Simulation summary

crystal, symmetry, system, method, remark, result, experiment
Mg5Zn2O7, No. 12, +1.5% uniaxial strain along [010], r2SCAN meta-GGA, -, frequency of the lowest Γ-point optical mode (negative values denote imaginary frequencies) 165.6 cm-1; one-third of the trace of the high-frequency dielectric tensor 3.438; n∞ (orientational average) 1.854, -
TaW3Mo2N6, No. 156, -0.8% biaxial strain in the (0001) plane, DFT (PBEsol), -, density of states within about 0.4 eV of the Fermi energy 0.479 states/eV per atom; strain energy 2.999 meV per atom; average of the two in-plane principal stresses (tension taken as positive) -5.789 GPa, -
PdNiAuZn, No. 216, -, SCAN, -, density of states within about 0.4 eV of the Fermi energy 0.607 states/eV per atom, -
IrCo2, No. 164, at 10 GPa, DFT (PBE), not the ground state, magnetic moment per atom 1.1 μ_B/atom, -
HfTi2MoN4, No. 123, -, DFT (PBEsol), -, density of states within about 0.2 eV of the Fermi energy 0.488 states/eV per atom, -
tausonite (strontium titanium oxide), -, at 6 GPa, DFT (PBE), -, one-third of the trace of the high-frequency dielectric tensor 6.182, SrTiO3 (Pm-3m) at ambient pressure: electronic permittivity = 6.1 (refractive index squared)
Mn3Co6Ga2Si, No. 139, +1% biaxial strain in the (001) plane, DFT (PBEsol), -, magnetic moment per atom 1.1 μ_B/atom, -
PbZnSSe, No. 187, -, HSEsol, -, calculated energy band gap 0.0 eV, -
MgCdHgSe3, No. 156, +0.8% biaxial strain in the (11-20) plane, r2SCAN meta-GGA, -, (11-20) out-of-plane strain -0.772 %, -
B2 ruthenium monosilicide, -, -, DFT (PBE), -, unscreened plasma energy averaged over polarisation directions 5.771 eV; direction-averaged ρλ 16.62 10⁻¹⁶ Ω m², -
antiperovskite Sr3SnO, No. 221, -, DFT-LDA, -, average volume per atom 26 Å³ per atom, -
AsMn2SbO6, R3m, +1.5% biaxial strain in the (0001) plane, PET-OMat-S (machine-learned potential), -, average volume per atom 14 Å³ per atom, -
In2SbP, P-4m2, -, r2SCAN0+D4, -, "calculated direct gap Eg,dir 0.984 eV", -
zinc silicon nitride (ZnSiN2), No. 156, -, DFT (PBEsol), -, frequency of the lowest Γ-point optical mode (negative values denote imaginary frequencies) 160.5 cm-1, -
VNb2TaO8, No. 6, -, MACE-MPA-0 (machine-learned potential), -, isotropic shear modulus μ (Hill approximation) 61.58 GPa; Young's modulus (Voigt–Reuss–Hill average) 162.6 GPa; Poisson's ratio (Hill) 0.320; aggregate compressional wave velocity VP 6.112 km s⁻¹; vt (polycrystal) 3.144 km s⁻¹; Debye temperature (elastic) 456.4 K, -
CsMn2F7, Cmmm, -, PBE+U, -, magnetic moment per atom 0.0 μ_B/atom, -